## Li3Bi in R3m
r²SCAN results
mass per unit volume: 4.82 g/cm^3
energy above the lowest-energy combination of other phases: 26 meV/atom
E$_{coh}$ per atom: 2.36 eV atom⁻¹
experiment: Li3Bi (Fm-3m): density = 5.03 g/cm³ (X-ray density)

## Zn$_{2}$MnPI$_{3}$ in Pmm2, transition: Curie
r2SCAN fit to orders results
T$_{C}$^MFA (total-energy mapping): 1383 K
paramagnetic Curie temperature θ$_{p}$ by total-energy mapping of magnetic orders: -2624 K